First-principles data

At the r2SCAN+rVV10 level, Cu substituting for Fe (site 2 of 2) in MnFe4Ni15 (P4/mmm) (25% Cu) shows a density of states within about 0.4 eV of the Fermi energy of 0.623 states/eV per atom, a spin polarization P close to the Fermi level of -52.38 %, a total magnetization of the cell of 22.88 μB and a max. atomic spin moment ms of 3.607 μB. According to DFT (r2SCAN), a Ni-for-Zn substitution (Ni_Zn) in HfZn3Ga3 intermetallic (R-3m) (Ni doping level: 8.33%) has a density of states within about 0.4 eV of the Fermi energy of 0.355 states/eV per atom.